monoclinic CaLaCuTe$_3$ [P2$_1$/m, monoclinic] by HSE => a-axis lattice constant 8.875 Å, lattice constant b 4.346 Å, c-axis length 10.12 Å, mass density 5.409 g/cm^3, avg. NN distance r$_{NN}$ 2.941 Å, interaxial angle β in the conventional cell 100.5 deg
tetragonal SrPt$_3$Ga$_4$ [P4/mmm, tetragonal] by r²SCAN => a-axis lattice constant 4.304 Å, c-axis length 8.248 Å
InAlBP3 [Pmn21], Si substituting for In, 1 in 4 by r²SCAN => a-axis lattice constant 3.692 Å, lattice constant b 11.52 Å, c-axis length 5.099 Å, average distance from the dopant site to its 4 nearest neighbors 2.292 Å, relative change in volume per atom -3.461 %
cubic Sr$_4$TaTi$_3$O$_{12}$ [Im$\bar{3}$m, cubic] by r²SCAN => a-axis lattice constant 7.887 Å
orthorhombic barium silicide (BaSi$_2$) [Pnma, orthorhombic], Be at the Si position ($\mathrm{Be_{Si}}$) (site 3 of 3), sublattice concentration 1/16 by GGA-PBEsol => a-axis lattice constant 8.775 Å, lattice constant b 6.655 Å, c-axis length 11.29 Å, average distance from the dopant site to its 3 nearest neighbors 2.306 Å, relative change in volume per atom -0.971 %
YScCu2Ga2 [P-3m1] by r²SCAN => a-axis lattice constant 4.257 Å, c-axis length 6.798 Å
BaPd2S4 [P21/m], I substituting for S (next to 1 S), 1 in 16 by r²SCAN => a-axis lattice constant 6.790 Å, lattice constant b 6.882 Å, c-axis length 7.245 Å, avg. dopant–NN distance 2.890 Å, relative change in volume per atom 2.442 %
rhombohedral In$_2$Ga$_2$BAs$_5$ [R3m, rhombohedral] by r²SCAN => a-axis lattice constant 4.020 Å, c-axis length 49.82 Å
monoclinic HfZr$_2$TiS$_8$ [P2, monoclinic] by HSE06+D3 => a-axis lattice constant 5.969 Å, lattice constant b 7.176 Å, c-axis length 6.208 Å, mass density 4.154 g/cm^3, avg. NN distance r$_{NN}$ 2.477 Å, interaxial angle β in the conventional cell 90.12 deg
W3MoC4 [Imm2] by r²SCAN => a-axis lattice constant 2.914 Å, lattice constant b 11.32 Å, c-axis length 5.041 Å, mass density 13.88 g/cm^3, avg. NN distance r$_{NN}$ 2.194 Å, separation of the closest pair of atoms 2.190 Å
triclinic Sn$_2$Ge$_2$STe$_3$ [P$\bar{1}$, triclinic] by HSE => a-axis lattice constant 4.236 Å, lattice constant b 7.408 Å, c-axis length 7.442 Å, mass density 5.999 g/cm^3, avg. NN distance r$_{NN}$ 2.863 Å, mean nearest-neighbour (NN) distance of sulfur for a coordination number of 6 2.932 Å
monoclinic CsHf$_2$Br$_9$ [P2/c, monoclinic], S at the Br position ($\mathrm{S_{Br}}$) (site 2 of 5), sublattice concentration 1/36 by HSE => a-axis lattice constant 10.71 Å, lattice constant b 7.420 Å, c-axis length 13.48 Å, avg. dopant–NN distance 2.410 Å, relative change in volume per atom 2.160 %